Calculated properties

monoclinic LiMnMoO$_4$F in Cc, no. 9 by r2SCAN+U -> total magnetic moment per atom 0.00 μB/atom